DFT results

Zr at the Σ7 (321)[-111] symmetric tilt grain boundary in fcc Cu, one solute atom per 0.96 nm²
functional: PBEsol
remark: the same calculation in r2SCAN missed its lab check
lowest segregation energy, referenced to a substitutional site in bulk Cu (negative values favour segregation): -1.25 eV